First-principles data

formula & symmetry & case & functional & remark & average DOS within approximately ±0.4 eV of the Fermi level [states/eV per atom] \\
\hline
monoclinic NiAgCu$_2$Al$_6$ & #8 & neutral Al vacancy defect (Vac$_\text{Al}$) (site 5 of 6), 30-atom cell & r²SCAN & - & 0.212 \\
cubic MgScRhPt & #216 & - & HSE & doubtful & 0.313 \\